Simulation summary

With DFT-PBEsol, we obtain for a neutral vacant phosphorus site (site 2 of 2) in orthorhombic Al4NP2As in Pmm2, No. 25 (32 atoms/cell) a net spin moment of the cell of 0.987 μB and a largest spin moment on one atom of 0.028 μB. With DFT (r2SCAN), we obtain for a tin substitutional on bismuth in monoclinic Ba5Bi2O2 in C2/m, No. 12 (1 out of 8) a net spin moment of the cell of 1 μB and a largest spin moment on one atom of 0.360 μB.